Computed values

We ran DFT-r2SCAN on keatite (SiO2) (P43212) (+1.5% uniaxial strain along [001], other dimensions held) (remark: doubtful) and found that its directional harmonic mean hole mass ⟨1/m_h*⟩⁻¹ is 2.863 m_0.
When AlTlPAs (Cm) is calculated with GW (G₀W₀@r2SCAN), the calculated E_g (direct) is 0.855 eV.
We ran DFT-PBEsol on AlCu3Pt (Imm2) (+1.12% shear strain between [001] and [100]) and found that its DOS near E_F (about ±0.2 eV) is 0.311 states/eV per atom, its ΔE vs. the undeformed cell is 0.265 meV/atom and its shear stress is 0.594 GPa.
When CdSe2 (Fm-3m) is calculated with OFR2, the volume is 24.0 Å3/atom.